1. 3C polytype of SiC (F-43m) with vanadium substituting for 3.12% of the silicon at a dopant density of 1.5×10²¹ cm⁻³, neutral dopants in a periodic supercell, lattice constants fixed at the undoped r2SCAN values, -42m site symmetry: r2SCAN meta-GGA (remark: not checked against measurements; another form is close in energy, and other methods may prefer it) mean nearest-neighbor distance of V 1.965 Å, displacement of V from the lattice site 0.00 Å, magnetic moment per dopant 1 μB, mean nearest-neighbor distance of the replaced atom in the undoped host 1.887 Å, mean linear lattice strain if the cell were freed 0.197 %, linear lattice strain per dopant density 1.30 Å³